According to PBEsol, V_N^{0} in indium nitride (N-rich limit, 36-atom supercell) has a formation enthalpy of 1.6 eV.
At the PBE+D3 level, Bi_Te^{0} (site 3 of 6) in Bi5SbTe9 [Cm] (pure-element reservoirs, 30-atom supercell) (remark: doubtful: it includes the strain energy of another functional's geometry) shows a formation enthalpy of 0.6 eV.
According to PBEsol, a neutral Ti vacancy in rock-salt TiN [Fm-3m] (32-atom cell, Ti-rich) has a formation enthalpy of 3.9 eV.
According to PBE, V_In^{0} (next to 2 As and 2 P) in In4P2AsSb [Amm2] (pure-element reservoirs, 32-atom supercell) has a formation enthalpy of 3.4 eV.
At the LDA level, V_Li^{0} in lithium metasilicate [Cmc21] (pure-element reservoirs, 48-atom supercell) shows a formation enthalpy of 5.7 eV.
At the LDA level, V_Mo^{0} in MoNbS2Se2 [P3m1] (pure-element reservoirs, 24-atom supercell) (remark: doubtful: it includes the strain energy of another functional's geometry) shows a formation enthalpy of 5.6 eV.
According to r2SCAN, a neutral S-on-Te antisite (next to 3 Sb) in a sheet of SnSb2S2Te2 (under -0.5% of biaxial strain in its plane, 28-atom cell, from the pure elements) (remark: doubtful: it includes the strain energy of another functional's geometry) has a formation enthalpy of -0.2 eV.
According to SCAN, Ti_Hf^{0} (site 1 of 3) in TiHf3NbC5 [Cm] (pure-element reservoirs, 30-atom supercell) (remark: doubtful: it includes the strain energy of another functional's geometry) has a formation enthalpy of 0.3 eV.
At the r2SCAN level, Te_Hg^{0} in Mg2CdHgTe4 [Pm] (pure-element reservoirs, 32-atom supercell) shows a formation enthalpy of 1.8 eV.
At the SevenNet-l3i5 (machine-learned potential) level, V_Li^{0} in hexagonal close-packed lithium (pure-element reservoirs, 48-atom supercell) shows a formation enthalpy of 0.5 eV. Experimentally, Li (bcc, Im-3m) has a vacancy formation energy of 0.48 eV.
According to revPBE+D3(BJ), a neutral Bi-on-Te antisite (next to 2 Bi and 1 Sb) in a sheet of BiSbTe3 (20-atom cell, from the pure elements) (remark: doubtful: it includes the strain energy of another functional's geometry) has a formation enthalpy of 1.1 eV.
At the WC level, a neutral Zn vacancy (next to 4 Cd, 4 Pt and 4 Zn) in LiPt3CdZn3 [P-4m2] (32-atom cell, from the pure elements) (remark: doubtful: it includes the strain energy of another functional's geometry) shows a formation enthalpy of 0.8 eV.